Computed values

Within HISS, a regular Si atom (as a self-trapping site) near the interface of amorphous HfO2 on amorphous SiO2 (distance to interface 1 = 2.2 Å, in a-SiO2, O coordination number 4) (remark: one site in one model; one charge is only metastable; the same calculation in HSE06 missed its lab check) is found to have an E(0/-1) − EV, with EV of amorphous HfO2 of 6.53 eV.